Calculated properties

crystal	symmetry	system	method	remark	result
CsScCdBr₆	#149	-	r²SCAN	-	volume 39.2 Å³ per atom
Si₆GeCSn₄	#5	+2.4% biaxial strain parallel to (001), zero out-of-plane strain	PBEsol	without LO-TO splitting	top optical phonon 539 cm⁻¹
NbCu₂	#191	-	HSE06	-	energy of formation 0.02 eV per atom
ordered Sn₀.₅Ge₀.₅	#8	-	HSE03	-	density of states within about 0.2 eV of the Fermi level 0.056 states/eV per atom